Calculated properties

trigonal Sn3S2Se4 (space group P3m1, #156), Cl at the S position (site 2 of 2), 25% Cl substitution by PBE+D3(BJ) → a-axis lattice constant 3.811 Å, c-axis length 17.82 Å, mean dopant–neighbour distance over the 3 closest atoms 2.848 Å, atomic volume change ΔΩ/Ω0 1.424 %
monoclinic Si2GeO6 (space group C2, #5) by DFT-PBE → atomic volume 13.7 A^3/atom
orthorhombic HfGeSi2O8 (space group Pmm2, #25), neutral Ge on the Si site (site 2 of 4), 24-atom supercell, referenced to the pure elements by DFT-PBEsol → E_f 3.30 eV
hexagonal AuMg3 (0001) (space group P63/mmc, #194), film 17.1 angstroms in thickness by EAM (force field) → surface energy per unit area 0.31 J/m²
Ge7C (space group P3m1) by GFN1-xTB (tight binding) → mean density of states in a window of roughly ±0.4 eV centred on EF 0.159 states/eV per atom
orthorhombic Al4Ni3Pt (100) (space group Cmmm, #65), film 8.7 angstroms in thickness by DFT-PBEsol → mean distance to the closest neighbouring atom 2.463 Å, film thickness measured between the outermost atomic centers 8.397 Å, shortest interatomic distance 2.414 Å
Ti3CN2 (space group I4/mmm), (001) surface, 12.7 Å film by DFT-r2SCAN → vacuum work function 2.88 eV
RbTi2CP (space group P4mm) by DFT-r2SCAN → calculated electronic band gap 0.00 eV
MgTiO3 (space group C2/m), (001) surface, 17.8 Å film by DFT-r2SCAN → ionization potential (IP) 8.41 eV
monoclinic Zn5MgS3Te3 (space group Pm, #6), Ga at the Zn position (site 2 of 5), site fraction 1/10 by PET-OMat-S+D3(BJ) (machine-learned potential) → substitution energy 0.83 eV
rhombohedral Al3GaN2As2 (space group R3m, #160), neutral As on the Al site (site 3 of 3), 32-atom supercell, referenced to the pure elements by MACE-MPA-0 (machine-learned potential) → E_f 3.58 eV
trigonal AlGaNP (11-20) (space group P3m1, #156), film 6.9 angstroms in thickness by DFT (LDA) → electron affinity 3.80 eV